First-principles data

We ran r2SCAN on In1 N2 Y1 in C2/m (ordered R$\bar{3}$m structure) (remark: doubtful: it includes the strain energy of another functional's geometry) and found that its energy relative to the Cm ordering is -6.142 meV atom⁻¹. When Al1 Ga1 N4 Sc2 in P$\bar{1}$ (ordering with P$\bar{1}$ symmetry, 80% of pairs unlike) is calculated with PBE0 (remark: doubtful: it includes the strain energy of another functional's geometry), the energy relative to the Cm ordering is 2.874 meV atom⁻¹. When Mo1 O8 Ta1 V1 in P1 (ordering with P1 symmetry, 100% of pairs unlike) is calculated with PBE0 (remark: doubtful: it includes the strain energy of another functional's geometry), the energy relative to the Cm ordering is 1.428 meV atom⁻¹. When GaAlAs2 in P1 (P1 order) is calculated with PBEsol (remark: doubtful: it relaxed to a cell whose proportions differ from the given one's by over 8%), the energy relative to the Cm ordering is 0.012 meV atom⁻¹. We ran Stillinger-Weber (force field) on ZnCd3S3Se in P1 (P1 order with 42% unlike pairs) and found that its energy relative to the Cm ordering is -3.514 meV atom⁻¹. When Nb4As3P in P1 (P1 order with 50% unlike pairs) is calculated with r2SCAN+D3(BJ)-ATM (remark: doubtful: it includes the strain energy of another functional's geometry), the energy relative to the Cm ordering is 5.135 meV atom⁻¹. We ran PBE on InGa2AlSb4 in P1 (P1 order with 60% unlike pairs) and found that its energy relative to the Cm ordering is 0.292 meV atom⁻¹. We ran PBEsol on Al1 As1 In3 P3 in Amm2 and found that its energy relative to the Cm ordering is 0.721 meV atom⁻¹. We ran PET-OMat-S (machine-learned potential) on Mg1 O2 Zn1 in Pmc2$_{1}$ and found that its energy relative to the Cm ordering is -0.707 meV atom⁻¹.